DFT results

When cubic BeS(110) with an anti-Ruddlesden–Popper Ca4Bi2O(001) overlayer is calculated with r²SCAN+rVV10, the work of separation (WoS) is 0.35 J/m2, the minimum interfacial distance is 2.88 angstrom and the dipole-induced potential shift at the interface is -0.43 eV.